Computed values

- Ti5Ni3Pd3Al in Imm2, orthorhombic: PET-OMat-S (machine-learned potential) average volume per atom 14.4 Å³/atom
- SnSe3 in P21/m, monoclinic: rMS-RPBEl (remark: doubtful: it relaxed to a cell whose proportions differ from the given one's by over 8%) average volume per atom 31.6 Å³/atom
- Ta4Nb5W in Amm2, orthorhombic: PET-MAD-S 1.6 (machine-learned potential) average volume per atom 17.9 Å³/atom
- TaV2N in C2/m: r²SCAN average volume per atom 12.4 Å³/atom